First-principles data

At the PBEsol on HSE06 geometries level, Si on Zr's site next to a vacancy of O in monoclinic ZrO2 (space group P21/c) (charge -1, spin 1/2, on the O site with 3 Zr at a mean 2.09 Å, about C1 symmetry, nucleus: Zr with 7 O at 2.04 to 2.29 Å, 3.41 Å from the atom with the most spin) shows a quadrupole coupling eQVzz/h of ⁹¹Zr of -20.6 MHz and a net spin on the atom (in its Voronoi cell) of 0.015 electrons.